First-principles data

1. I41/amd Sn(110) on Cmmm BiTi8O7(010): r2SCAN+rVV10 ideal work of separation (W_sep) 1.33 J/m^2, minimum interfacial distance 2.84 Å, ΔΦ (Sn relative to BiTi₈O₇) 1.39 eV
2. film of Ta₄N₅(100) on RbSmSe₂(112̄0): r2SCAN+rVV10 (remark: this method failed a lab check: work of separation) ideal work of separation (W_sep) 1.09 J/m^2
3. film of AlAs(110) on MgV₂O₆(001): r2SCAN+rVV10 ideal work of separation (W_sep) 0.663 J/m^2, minimum interfacial distance 1.83 Å, interface dipole barrier 0.603 eV
4. film of ScAl₃(110) on Hf₃Al₃C₅(0001), fit 2: r2SCAN+rVV10 ideal work of separation (W_sep) 2.56 J/m^2, minimum interfacial distance 2.58 Å, ΔΦ (ScAl₃ relative to Hf₃Al₃C₅) 0.374 eV
5. film of MgPd(100) on CaMg₂Bi₂(0001): r2SCAN+rVV10 minimum interfacial distance 2.56 Å, interface dipole barrier 1.18 eV
6. TaRu(111) contact on OsP₂(101): r2SCAN+rVV10 with HSE06 band edges (remark: this method failed a lab check: a barrier's change between two metals on one substrate) n-SBH 0.331 eV, p-SBH 1.05 eV
7. VN(100)–1L-MoTe₂ interface: r2SCAN+rVV10 unrelaxed W_sep 0.528 J/m^2, monolayer–substrate separation 3.23 Å, contact work function 3.79 eV, change in vacuum level upon adsorption of the 2D material 0.259 eV
8. film of WN(101̄2) on ZnIn₂Se₄(100), fit 2: r2SCAN+rVV10 (remark: this method failed a lab check: work of separation) ideal work of separation (W_sep) 2.11 J/m^2
9. film of InGaSb₂(100) [zincblende (110)] on CuAlTe₂(001): r2SCAN+rVV10 minimum interfacial distance 2.50 Å, interface dipole barrier -0.882 eV
10. CsAgO(110) on ZnSnSb₂(101): r2SCAN+rVV10 with HSE06 band edges valence band offset of CsAgO with respect to ZnSnSb₂ -2.75 eV, conduction band offset of CsAgO with respect to ZnSnSb₂ -0.383 eV
11. SrBi2Nb2O9 (Cmc21), (110) surface: r2SCAN E_surf 0.91 J/m^2
12. film of PtGe(101) on Zr(0001): r2SCAN+rVV10 ideal work of separation (W_sep) 4.04 J/m^2, minimum interfacial distance 2.59 Å, ΔΦ (PtGe relative to Zr) 0.576 eV
13. P4/mmm MnPd(001) on I4/mmm Ba2SnO4(001): r2SCAN+rVV10 (remark: this method failed a lab check: work of separation) ideal work of separation (W_sep) 0.668 J/m^2
14. film of BaPd(010) on Si₂CN₄(100): r2SCAN+rVV10 (remark: this method failed a lab check: work of separation) ideal work of separation (W_sep) 1.47 J/m^2
15. Zr₅Al₃C(101̄1) contact on Sm₂O₂Se(011̄1): r2SCAN+rVV10 with HSE06 band edges (remark: this method failed a lab check: a barrier's change between two metals on one substrate; 4f levels left out) n-SBH 0.868 eV, p-SBH 2.10 eV
16. Pt(111)–1L-SnS₂ interface: r2SCAN+rVV10 unrelaxed W_sep 1.62 J/m^2, monolayer–substrate separation 2.06 Å, contact work function 5.86 eV, change in vacuum level upon adsorption of the 2D material -0.665 eV
17. film of KNbO₃(010) on Mg₂Ge(111): r2SCAN+rVV10 ideal work of separation (W_sep) 1.03 J/m^2, minimum interfacial distance 1.92 Å, interface dipole barrier 0.861 eV
18. 1T'-TaTe₂: r2SCAN+rVV10 bulk modulus B 41 GPa
19. Fm-3m NiSi2(111) on Fm-3m CaF2(111), fit 3: r2SCAN+rVV10 (remark: this method failed a lab check: work of separation) ideal work of separation (W_sep) 0.324 J/m^2
20. P31c Si3N4(10-10) on Pbcn Rh2O3(100): r2SCAN+rVV10 with HSE06 band edges valence band offset of Si₃N₄ with respect to Rh₂O₃ 0.867 eV, conduction band offset of Si₃N₄ with respect to Rh₂O₃ 4.45 eV
21. film of In₄Se₃(010) on SrSnO₃(010): r2SCAN+rVV10 ideal work of separation (W_sep) 0.566 J/m^2, minimum interfacial distance 2.32 Å, interface dipole barrier 0.830 eV
22. Sn(100) on rock salt-structured NaF(110): r2SCAN+rVV10 with HSE06 band edges n-SBH 3.62 eV
23. film of Ni₃B(010) on V₂AlC(0001): r2SCAN+rVV10 ideal work of separation (W_sep) 5.80 J/m^2, minimum interfacial distance 2.30 Å, ΔΦ (Ni₃B relative to V₂AlC) 0.0497 eV
24. ZnCdSe (37.5% Zn)/Zn₀.₅₆₂₅Cd₀.₄₃₇₅S₀.₆₂₅Se₀.₃₇₅ heterostructure, pseudomorphic on InP(001): HSE06 + spin-orbit coupling conduction band offset of Zn₀.₅₆₂₅Cd₀.₄₃₇₅S₀.₆₂₅Se₀.₃₇₅ with respect to Zn₀.₃₇₅Cd₀.₆₂₅Se 0.239 eV, valence band offset of Zn₀.₃₇₅Cd₀.₆₂₅Se with respect to Zn₀.₅₆₂₅Cd₀.₄₃₇₅S₀.₆₂₅Se₀.₃₇₅ 0.196 eV, theoretical Eg(Zn₀.₃₇₅Cd₀.₆₂₅Se) 1.62 eV, theoretical Eg(Zn₀.₅₆₂₅Cd₀.₄₃₇₅S₀.₆₂₅Se₀.₃₇₅) 2.05 eV
25. film of KAs(001) on Tl₂PtCl₆(110): r2SCAN+rVV10 ideal work of separation (W_sep) 1.05 J/m^2, minimum interfacial distance 2.92 Å, interface dipole barrier -3.33 eV
26. Co₂FeAl(111) contact on YCuS₂(001): r2SCAN+rVV10 with HSE06 band edges (remark: this method failed a lab check: a barrier's change between two metals on one substrate) n-SBH 1.21 eV, p-SBH 1.45 eV
27. bilayer with BiTeBr on top of In2Se3-tet: r2SCAN+rVV10 interlayer adhesion energy 10.3 meV Å⁻², interlayer distance d 3.47 Å, interfacial dipole step ΔV -0.000967 eV
28. PtTe₂–1L-GaTe interface: r2SCAN+rVV10 unrelaxed W_sep 0.292 J/m^2, monolayer–substrate separation 3.35 Å, contact work function 4.41 eV, change in vacuum level upon adsorption of the 2D material -0.0843 eV
29. I4/mcm Ta2Ni(211) on Pm-3m ScPt(110): r2SCAN+rVV10 ideal work of separation (W_sep) 3.68 J/m^2, minimum interfacial distance 2.47 Å, ΔΦ (Ta₂Ni relative to ScPt) 0.841 eV
30. film of Ti(0001) on CuGaS₂(110), fit 2: r2SCAN+rVV10 minimum interfacial distance 2.36 Å, interface dipole barrier 0.294 eV
31. bilayer with CH on top of SnSe₂: r2SCAN+rVV10 (remark: unreliable, as it has next to no gap) interlayer adhesion energy 13.1 meV Å⁻², interlayer distance d 2.81 Å, interfacial dipole step ΔV -0.561 eV
32. Ca₂CuAl₄Ge₂ (I4/mmm, tetragonal): r2SCAN mass density 3.77 g/cm³, decomposition energy (negative if stable) 29 meV per atom, cohesive energy per atom 3.79 eV/atom, N(EF) 0.31 per eV per atom